Calculations on the reaction B-N + H2O → B-OH + H-N of one molecule with one B-N bond in amorphous SiBCN with 8% H (modelled as Si28B24N54C8H10) (at one 1.45 Å bond picked for a low transition state, with the attacked B bonded to 3 N, and the leaving N to 1 H and 2 B at angles of 104° and 118° to the bond, in the product) with r2SCAN+rVV10 (remark: the glass is a bond-switching model; the attacked bond doesn't fully break) yield a leaving-group distance d(B–N_lg) at the attacked B of 1.60 angstrom, a distance from the molecule-derived O to the attacked B site of 1.46 angstrom, an internuclear distance r from the transferred H to the O of the attacking molecule of 2.57 angstrom and a N(leaving)–H(transferred) distance of 1.03 angstrom.